We ran r²SCAN on bcc lanthanum metal (non-spin-polarized) and found that its formation energy is 0.12 eV per atom.
We ran PBEsol on Si: the Si(001) surface with 1 N, 1 O and 1 Si added, structure 23b218 and found that its energy from the start is 0.62 eV.